Computed values

Formula & Space group & Case & Theory & Remark & Result & lab value \\
\hline
wurtzite AlN & P63mc & +0.75% shear strain between [0001] and [1-100] & PBE0 & - & computed energy band gap 6.5 eV & unstrained AlN (wurtzite, P63mc): band gap = 6.0 eV (300 K) \\
LaCu4In & F-43m, cubic & (001) biaxial strain, ε = -2% & DFT-PBEsol & - & average volume per atom 16 Å3/atom & - \\
AlB3Sb3As & Pm, monoclinic & - & r2SCAN+SOC & - & average DOS within approximately ±0.4 eV of the Fermi level 0.079 states/eV per atom & - \\
MnPt5 & Cmmm, orthorhombic & - & DFT-PBEsol & - & average DOS within approximately ±0.2 eV of the Fermi level 1.057 states/eV per atom; spin polarization ratio near the Fermi energy 22.37 %; max. atomic spin moment ms 3.727 μB & - \\
O1-NiO2 & P-3m1 & +1.2% shear strain between [1-100] and [0001] & HSE06+D3 & without LO-TO splitting & highest Γ-point phonon frequency 711 cm-1 & - \\
WTaMo4 & Cmmm, orthorhombic & - & EAM (force field) & - & average volume per atom 16 Å3/atom & - \\
Ni3AgAu2In6 & R-3 & +3% biaxial strain in the (0001) plane & DFT-HSE06 & - & average DOS within approximately ±0.4 eV of the Fermi level 0.373 states/eV per atom; strain-induced change in total energy 16.20 meV atom⁻¹; mean in-plane normal stress in the tension-positive convention 4.112 GPa & - \\
MgInZr8Ag2 & I4/mmm, tetragonal & - & DFT-r2SCAN & without LO-TO splitting & highest Γ-point phonon frequency 258 cm-1 & - \\